Computed values

GGA-PBEsol predicts that aluminum and molybdenum co-doped o-HfO2 (Pbcn), dopant contents 6.25% Al and 3.12% Mo of cation sites (relaxed lattice parameters and positions (zero stress), one Hf29Al2MoO64 SQS, no configurational averaging) (remark: not checked against measurements) has a total energy relative to the ferroelectric orthorhombic phase (Pca21) of 28.5 meV per formula unit.
LDA predicts that antipolar orthorhombic (Pbca) Hf0.5Zr0.5O2 with S on 6.25% of the anion sites (stress-free, one quasi-random Hf16Zr16O60S4 cell) (remark: not checked against measurements) has a total energy relative to the ferroelectric orthorhombic phase (Pca21) of -14.7 meV per formula unit.